DFT results

W₃CrO₁₂ (Pmmm) by PBE -> energy of formation -1.89 eV/atom
InGaP2 (P-4m2), on the lattice of InGaAs2 by LDA -> lowest optical phonon at the zone centre (negative if imaginary) 87.00 cm⁻¹
Ti₄CN₃ (Cmmm) by r²SCAN -> longest distance from Ti to its first shell of neighbours 2.155 Å
Ge₃Si₅C₄ (Pm), at 10 GPa by LDA -> calculated band gap 0.00 eV
WCrO₄ (Cmmm), +0.5% uniaxial strain along [001] by RPBE (remark: doubtful) -> density of states within about 0.4 eV of the Fermi level 0.187 states/eV per atom
tungsten disulfide (WS₂) (P6₃/mmc), +2.4% biaxial strain in the (0001) plane by PBE+D3(BJ) -> lattice constant a 3.229 Å, lattice constant c 12.04 Å, density 7.574 g/cm³, mean distance to the nearest neighbour 2.424 Å, shortest distance from S to its first shell of neighbours 2.424 Å, longest distance from S to its first shell of neighbours 2.424 Å; vs experiment: unstrained WS2 (C7, P63/mmc): density = 7.5 g/cm³; unstrained WS2 (hexagonal P63/mmc): a = 3.164, c = 12.35 Å
YMn₃Nb₃Ge₆ (P6mm) by PBEsol -> lattice constant a 5.381 Å, lattice constant c 8.339 Å, density 7.688 g/cm³, mean distance to the nearest neighbour 2.560 Å, shortest distance from Nb to its first shell of neighbours 2.691 Å, longest distance from Nb to its first shell of neighbours 2.798 Å
HfZrTiN₃ (P3m1), -2% uniaxial strain along [0001] by PBEsol -> mean transverse strain 0.616 %
Hf2GeSiO8 (I-4), +1.5% uniaxial strain along [100] by PBEsol -> volume 10.0 Å³/atom
Sr₂HfZrO₆ (Fm3̄m) by B3LYP -> calculated band gap 5.46 eV
Fe₂CoPt₃Ni₂ (Pmm2) by PBEsol (remark: doubtful) -> density of states within about 0.2 eV of the Fermi level 0.744 states/eV per atom, spin polarisation near the Fermi level -52.00 %
GaAlPSb (Pmm2), -1% biaxial strain in the (010) plane by r²SCAN (remark: without LO-TO splitting) -> top optical phonon 401 cm-1
GaCdInO₄ (R3m), at 7.5 GPa by PBEsol -> lowest optical phonon at the zone centre (negative if imaginary) 58.95 cm⁻¹
TiPd (Pm3̄m), on the lattice of HfPd by r²SCAN (remark: doubtful) -> net moment 0.56 μB/atom
Nb₂Zr₃N₅ (R3̄m) by optB86b-vdW -> density of states within about 0.2 eV of the Fermi level 0.388 states/eV per atom
NaInO2 (R-3m) by PBEsol -> mean electron mass 0.27 m_e